First-principles data

1. Co1 Fe1 Ni1 Pt1 [Cm]: DFT (PBE) (remark: doubtful: it includes the strain energy of another functional's geometry) mixing energy relative to FePt<sub>2</sub>Ni and FeCo<sub>2</sub>Ni in the Pmm2 structure -15.95 meV atom⁻¹